Calculated properties

θ-alumina, Mg<sub>Al</sub>–Va<sub>O</sub>, charge 0, spin 1/2, on the O site with 3 Al at a mean 1.83 Å and the Al site with 6 O at a mean 1.93 Å, about C1 symmetry, nucleus: O with 3 Al at 1.80 to 1.95 Å and 1 Mg at 2.10 Å, 4.24 Å from the atom with the most spin
functional: r²SCAN on HSE06 geometries
remark: this charge is never the stable one
quadrupole coupling eQVzz/h of ¹⁷O: -2.15 MHz
net spin on the atom (in its Voronoi cell): 0.018 electrons